| Formula | Case | Functional | Ground-state partial charge on oxygen from Bader analysis [e] | Δq_Bader(O) relative to the pristine bulk [e] |
|---|---|---|---|---|
| m-HfO₂ | Sn_Hf–Mg_Hf center, charge -2, atom: O with 2 Hf at 2.09 to 2.21 Å, 1 Sn at 2.12 Å and 1 Mg at 2.28 Å, 2.1 Å from the defect | DFT-r2SCAN | -1.36 | -0.01 |